First-principles data

BaAg2In4 in Cmmm | r2SCAN meta-GGA | C_abs/V of a small sphere in water (400–700 nm) 11 μm²/μm³ | C_abs/V of a small sphere in water (700–1350 nm) 3.0 μm²/μm³
RhZn2 in Cmcm | r2SCAN meta-GGA | elastic stiffness C11 213 GPa | elastic stiffness C12 131 GPa | elastic stiffness C13 132 GPa | elastic stiffness C22 238 GPa | elastic stiffness C23 98.6 GPa | elastic stiffness C33 288 GPa